HSE06 gives KBeSb [#194] a formation energy of -0.32 eV per atom. r2SCAN+rVV10 predicts that Na₂Hf₈C₇O₂ [#166] has a formation energy of -1.43 eV per atom. r2SCAN gives Ta₄SiS₈ [#194] a formation energy of -1.07 eV per atom. r2SCAN predicts that TbPdIn [#189] has a formation energy of -0.92 eV per atom. r2SCAN gives MoReC [#186] a formation energy of 0.01 eV per atom. r2SCAN+rVV10 gives Sr₂PtBi [#225] a formation energy of -0.75 eV per atom. HSE06 predicts that Sr₂MoH₆ [#166] has a formation energy of -0.39 eV per atom. r2SCAN gives Ga₂AlN₃ [#115] a formation energy of -0.95 eV per atom. r2SCAN+rVV10 predicts that K₃Mg₃SbAs₂ [#67] has a formation energy of -0.81 eV per atom. r2SCAN gives CaCoPt₄AuSn [#123] a formation energy of -0.48 eV per atom. r2SCAN gives Ni₆SnSb [#25] a formation energy of -0.10 eV per atom. r2SCAN+rVV10 predicts that Ti4BN2 [Cmcm] has a formation energy of -1.49 eV per atom. r2SCAN gives Ti₄C₃Te [#194] a formation energy of -0.86 eV per atom. r2SCAN+rVV10 predicts that CsAgSn [#129] has a formation energy of -0.09 eV per atom. In the lab, ZnS (F-43m) shows a formation enthalpy of -205.98 kJ/mol (sphalerite, 298.15 K). HSE06 predicts that zinc-blende ZnS has a formation energy of -0.97 eV per atom. r2SCAN predicts that Hf₈Si₈PS₇ [#99] has a formation energy of -1.22 eV per atom. r2SCAN gives KCa₂Mo₂O₈(OH)·H₂O [#8] a formation energy of -2.26 eV per atom. r2SCAN+U predicts that TlCa₅Co₂(SeO₃)₈ [#5] has a formation energy of -1.72 eV per atom. r2SCAN+rVV10 gives MgIn₂SnN₄ [#7] a formation energy of -0.36 eV per atom. r2SCAN+U+rVV10 predicts that NaNi₂CoO₆ [#10] has a formation energy of -1.07 eV per atom. r2SCAN gives RbNaDy₂O₄ [#194] a formation energy of -3.02 eV per atom. r2SCAN+rVV10 gives Bi₈W₇Se₈S₁₈ [#143] (spin-paired calculation) a formation energy of -0.67 eV per atom. r2SCAN predicts that Y₂NF [#166] has a formation energy of -2.31 eV per atom. r2SCAN+rVV10 predicts that Sr₂CaSn₂O₇ [#36] has a formation energy of -2.65 eV per atom.